Simulation summary

GaAlB2Sb4 [Amm2]; r²SCAN; E_form 0.2 eV atom⁻¹